Task: estimate the PBEsol result for cubic TaNiSi [No. 216].
Answer: electronic DOS in a window of about ±0.4 eV centered on the Fermi energy 0.684 states/eV per atom

Task: estimate the r2SCAN+D3(BJ) result for a neutral H interstitial defect (H_i) in monoclinic HfTa4C5 (tetratantalum hafnium pentacarbide) [No. 12] (30-atom host supercell).
Answer: electronic DOS in a window of about ±0.4 eV centered on the Fermi energy 0.259 states/eV per atom

Q: What does PBE+D3(BJ) give for substitutional Te on the Se site (TeSe) (site 2 of 3) in trigonal Ge5S7Se3 [No. 156] (1 of 12 replaced)?
A: The electronic DOS in a window of about ±0.4 eV centered on the Fermi energy is 0.168 states/eV per atom.

Task: estimate the PBE result for a neutral Si-on-Ta antisite (SiTa) in tetragonal Ta2Si (ditantalum silicide) [No. 140] (24-atom host supercell).
Answer: electronic DOS in a window of about ±0.4 eV centered on the Fermi energy 0.582 states/eV per atom

Task: estimate the PBEsol result for substitutional Al on the Cu site (AlCu) in tetragonal Ni2Cu2N [No. 123] (with 25% aluminum).
Answer: electronic DOS in a window of about ±0.4 eV centered on the Fermi energy 0.487 states/eV per atom

Q: What does r2SCAN give for monoclinic Ta4W2CN5 [No. 6]?
A: The electronic DOS in a window of about ±0.4 eV centered on the Fermi energy is 0.312 states/eV per atom.

Q: What does PBE give for substitutional Pb on the Au site (PbAu) in rhombohedral AuSbTe2 [No. 160] (1 of 7 replaced)?
A: The electronic DOS in a window of about ±0.4 eV centered on the Fermi energy is 0.554 states/eV per atom.

Task: estimate the PBE result for orthorhombic Ti4TaMo2Al9 [No. 47].
Answer: electronic DOS in a window of about ±0.4 eV centered on the Fermi energy 0.610 states/eV per atom

Q: What does PBE+D3(BJ) give for substitutional C on the B site (CB) (site 2 of 2) in hexagonal MgAl3B8 [No. 191] (with 12.5% carbon) (remark: doubtful: the cell isn't fully relaxed)?
A: The electronic DOS in a window of about ±0.4 eV centered on the Fermi energy is 0.139 states/eV per atom.

Q: What does rev-vdW-DF2 give for a neutral missing Mo atom (VMo) (site 1 of 2) in hexagonal TiMo3S8 [No. 187] (36-atom host supercell)?
A: The electronic DOS in a window of about ±0.4 eV centered on the Fermi energy is 0.369 states/eV per atom.

Q: What does r2SCAN give for monoclinic PdPtGeSi [No. 8]?
A: The electronic DOS in a window of about ±0.4 eV centered on the Fermi energy is 0.245 states/eV per atom.

Task: estimate the SCAN result for face-centered cubic palladium (remark: doubtful).
Answer: electronic DOS in a window of about ±0.4 eV centered on the Fermi energy 1.569 states/eV per atom

Task: estimate the GFN1-xTB (tight binding) result for Bi substituting for Nb (site 1 of 2) in Nb2WMoS8 [Pmm2] (25% Bi) (remark: doubtful: it relaxed to a cell whose proportions differ from the given one's by over 8%).
Answer: electronic DOS in a window of about ±0.4 eV centered on the Fermi energy 0.648 states/eV per atom

Q: What does PBE+D3(BJ) give for a neutral missing Cl atom (VCl) in hexagonal ZrCl3 (zirconium trichloride) [No. 193] (24-atom host supercell) (remark: doubtful)?
A: The electronic DOS in a window of about ±0.4 eV centered on the Fermi energy is 0.418 states/eV per atom.

Task: estimate the r2SCAN+SOC result for W substituting for Ti in TiS [P63/mmc] (1 in 18).
Answer: electronic DOS in a window of about ±0.4 eV centered on the Fermi energy 0.605 states/eV per atom

Task: estimate the PBE result for a neutral missing Ni atom (VNi) (4-fold site) in trigonal Ni2P (dinickel phosphide) [No. 157] (27-atom host supercell).
Answer: electronic DOS in a window of about ±0.4 eV centered on the Fermi energy 0.572 states/eV per atom

Task: estimate the PBEsol result for substitutional Hf on the Re site (HfRe) in tetragonal TaRe2 [No. 139] (1 of 18 replaced) (remark: doubtful: the k-mesh, or the interpolation on it, may be too coarse).
Answer: electronic DOS in a window of about ±0.4 eV centered on the Fermi energy 0.621 states/eV per atom

Task: estimate the PBEsol result for substitutional Cd on the In site (CdIn) (site 3 of 5) in orthorhombic La3In8Pb [No. 47] (with 12.5% cadmium) (remark: doubtful).
Answer: electronic DOS in a window of about ±0.4 eV centered on the Fermi energy 0.467 states/eV per atom

Q: What does GFN1-xTB (tight binding) give for monoclinic Si3GeC2 [No. 4]?
A: The electronic DOS in a window of about ±0.4 eV centered on the Fermi energy is 0.128 states/eV per atom.

Task: estimate the PBEsol result for hexagonal ZrN (zirconium nitride) [No. 194] ((0001) biaxial strain, ε∥ = +1.5%).
Answer: electronic DOS in a window of about ±0.4 eV centered on the Fermi energy 0.254 states/eV per atom

Task: estimate the r2SCAN result for α-Ti [P63/mmc].
Answer: electronic DOS in a window of about ±0.4 eV centered on the Fermi energy 1.156 states/eV per atom

Task: estimate the GFN1-xTB (tight binding) result for substitutional Bi on the Sn site (BiSn) in trigonal SnSi3Ge4 [No. 156] (1 of 4 replaced).
Answer: electronic DOS in a window of about ±0.4 eV centered on the Fermi energy 0.166 states/eV per atom

Q: What does RPBE give for a neutral Li interstitial in 1T-LiTiS2 [P-3m1] (36-atom cell)?
A: The electronic DOS in a window of about ±0.4 eV centered on the Fermi energy is 0.437 states/eV per atom.

Q: What does PBEsol give for substitutional Ga on the Si site (GaSi) (site 6 of 7) in orthorhombic Si7C3Ge4 [No. 44] (with 7.14% gallium)?
A: The electronic DOS in a window of about ±0.4 eV centered on the Fermi energy is 0.125 states/eV per atom.